Calculated properties

[HSE06] VNi6Bi (P4/mmm, no. 123), (001) biaxial strain, ε = -3% (remark: without LO-TO splitting): highest optical phonon frequency at Γ = 296 cm⁻¹
[PBEsol] SrAg2S2 (P-3m1, no. 164): bulk modulus K = 66 GPa